DFT results

1. cubic BN(110)/cubic C(110): r2SCAN+rVV10 shortest nearest-neighbor distance across the interface 1.52 Å
2. fcc Cu(100)/orthorhombic AlGaN2(010) [wurtzite (10-10)]: r2SCAN+rVV10 shortest nearest-neighbor distance across the interface 1.97 Å, interfacial dipole energy -0.0284 eV
3. monoclinic TaSe3(10-1)/cubic CdSe(110), fit 2: r2SCAN+rVV10 shortest nearest-neighbor distance across the interface 3.30 Å, interfacial dipole energy -0.105 eV
4. MAX-phase Ti2AlN(0001)/tetragonal ZnSiAs2(110): r2SCAN+rVV10 shortest nearest-neighbor distance across the interface 2.48 Å, interfacial dipole energy 0.449 eV
5. cubic PbSe(100)/orthorhombic Zn2SnO4(001) [spinel (100)]: r2SCAN+rVV10 shortest nearest-neighbor distance across the interface 2.38 Å
6. P6/mmm TaB2(0001) on P-4m2 AlGaAs2(112) [zincblende (110)]: r2SCAN+rVV10 shortest nearest-neighbor distance across the interface 2.53 Å, interfacial dipole energy 0.693 eV
7. Cmcm Nb2B3(010) on P-43m Cu3NbSe4(110): r2SCAN+rVV10 shortest nearest-neighbor distance across the interface 2.20 Å, interfacial dipole energy -1.27 eV
8. I4/mmm MoSi2(001) on Fm-3m SrSe(100): r2SCAN+rVV10 shortest nearest-neighbor distance across the interface 2.91 Å, interfacial dipole energy 1.81 eV
9. cubic TmAu(100)/hexagonal CdS(10-10), fit 4: r2SCAN+rVV10 shortest nearest-neighbor distance across the interface 2.69 Å, interfacial dipole energy -0.627 eV
10. tetragonal Hf3Ge2(110)/monoclinic InNbO4(110): r2SCAN+rVV10 shortest nearest-neighbor distance across the interface 2.05 Å, interfacial dipole energy 0.765 eV
11. I41/amd Sn(101) on Pnma Ca2Sn(100): r2SCAN+rVV10 shortest nearest-neighbor distance across the interface 2.93 Å, interfacial dipole energy 1.61 eV
12. fcc Cu(111)/tetragonal CuInS2(101): r2SCAN+rVV10 shortest nearest-neighbor distance across the interface 2.24 Å, interfacial dipole energy -0.173 eV
13. cubic CoSi2(110)/orthorhombic GeSe(001): r2SCAN+rVV10 shortest nearest-neighbor distance across the interface 2.25 Å, interfacial dipole energy 0.703 eV
14. face-centered cubic Ag(100)/thortveitite-type In2Si2O7(010), fit 3: r2SCAN+rVV10 shortest nearest-neighbor distance across the interface 2.27 Å, interfacial dipole energy -0.519 eV
15. cubic ScAl3(111)/orthorhombic MgGeN2(010): r2SCAN+rVV10 shortest nearest-neighbor distance across the interface 1.96 Å, interfacial dipole energy 0.561 eV
16. tetragonal CuAl2(211)/trigonal BaSb2O6(10-11): r2SCAN+rVV10 shortest nearest-neighbor distance across the interface 1.74 Å, interfacial dipole energy -0.319 eV
17. α-Ta(110)/cubic BaO(100): r2SCAN+rVV10 shortest nearest-neighbor distance across the interface 2.00 Å, interfacial dipole energy 4.02 eV
18. ε-Cu15Si4(110)/trigonal ZrS2(0001): r2SCAN+rVV10 shortest nearest-neighbor distance across the interface 2.25 Å, interfacial dipole energy -0.943 eV
19. cubic YZn(110)/cubic CaO(100): r2SCAN+rVV10 shortest nearest-neighbor distance across the interface 2.40 Å, interfacial dipole energy 2.93 eV
20. I4/mcm CuAl2(101) on P-4m2 AlInP2(100) [zincblende (110)]: r2SCAN+rVV10 shortest nearest-neighbor distance across the interface 2.32 Å, interfacial dipole energy 0.0676 eV
21. cubic LaSe(100)/cubic HfO2(111): r2SCAN+rVV10 shortest nearest-neighbor distance across the interface 2.42 Å, interfacial dipole energy -0.426 eV
22. hexagonal NbSe2(0001)/β-TeO3(11-20): r2SCAN+rVV10 shortest nearest-neighbor distance across the interface 1.73 Å, interfacial dipole energy -1.12 eV
23. hexagonal Zr(10-11)/trigonal BaSb2O6(10-11): r2SCAN+rVV10 shortest nearest-neighbor distance across the interface 2.01 Å, interfacial dipole energy -0.294 eV
24. P6/mmm YGa2(0001) on Pca21 HfO2(100): r2SCAN+rVV10 shortest nearest-neighbor distance across the interface 2.15 Å, interfacial dipole energy -0.264 eV